First-principles data

1. Ru(0001), with a quarter layer of O in hcp hollows (2×2), band of the skeletal bend at N bonded to two C and two Ru (mixed with the antisymmetric Ru-N stretch of N bonded to two C and two Ru; the lower in wavenumber of 2 such; one mode per cell) at the reacting site after the step SiMe3(NMe2) → SiMe3* + NMe2*, 1.0 nm² cell: r²SCAN+rVV10 (remark: such values missed their lab check in r2SCAN+rVV10; the product may have lower forms) harmonic vibrational wavenumber ν̃ 436 cm-1, harmonic frequency ω of the deuterated analog (D for H) 392 cm-1
2. monoclinic hafnium oxide (P2₁/c), C_{O}–La_{Hf} complex, on the O site with 3 Hf neighbours at a mean 2.08 Å, net spin 2 μB at charge +1 and 1 μB at charge 0, in a metastable form at charge 0: r2SCAN (remark: it has rearranged away from the named sites; one charge is never the lowest (negative U)) mass-weighted structural difference ΔQ = (Σ mi ΔR_i²)^½ between charge states +1 and 0 3.33 amu^½ Å, maximum displacement of any atom between the q = +1 and q = 0 geometries 0.17 Å
3. C-type yttrium oxide, F_{O}–F_{O} complex, charge 0, atom: F with 4 Y at 2.32 to 2.46 Å, 1 F at 2.48 Å and 4 O at 2.58 to 2.71 Å, part of the defect: HSE06 ΔSCF on r²SCAN geometries (remark: such values missed their lab check, which had only other elements) F 1s binding energy minus that of fluorine substituting for oxygen in charge state +1 -1.64 eV
4. Si(100)-2×1 with the dangling bond of every dimer atom saturated by one Cl, etch step (*Ge)(*Si)(*SiCl)SiCl + Cl2(g) → (*Si)(*SiCl)SiCl2 + *GeCl (Cl2 breaking the Si-Ge back bond; Ge in place of one of the site's Si neighbours), 1.18 nm² cell: RPBE//r²SCAN+rVV10 (remark: not checked against measurements) reactant adsorption energy (negative if bound) 0.11 eV, energy of reaction (infinitely separated reactants to product) 0.12 eV